Compound  Space group  Case  Method  Result
ReRu  P3m1  (0001) biaxial strain, ε = -1.5%  PET-OMat-S (machine-learned potential)  strain energy 11.79 meV/atom; ⟨σ$_{∥}$⟩ (tension positive) -9.525 GPa
PbSi$_{11}$  P3m1  -  DFT-r2SCAN  ΔE$_{f}$ 0.12 eV/atom
LuAuH2F2  R3m  -  PBE+D3  calculated lowest direct bandgap 0.529 eV
Li2NbBiO6  R-3  +0.75% biaxial strain in the (0001) plane  DFT-PBEsol  hole effective mass m$_{h}$* harmonically averaged over directions 2.172 mₑ
LiMnTaO$_{4}$  P4$_{3}$22  -  PBE+U  net spin moment 0.00 μB per atom
GaTe  -  sheet, +1% biaxial strain in its plane  DFT (LDA)  E$_{vac}$ − E$_{VBM}$ 5.19 eV
Mg$_{2}$CdZnO$_{4}$  P4/mmm  -  DFT-PBE  wavenumber of the lowest-lying optical phonon at the Brillouin zone centre (negative if imaginary) 111.5 cm-1
W3MoB8  P3m1  +0.8% uniaxial strain along [0001]  DFT-PBE  density of states N(E) averaged over approximately E$_{F}$ ± 0.4 eV 0.292 states/eV per atom; strain energy 1.086 meV/atom; uniaxial stress σ (positive in tension) 4.722 GPa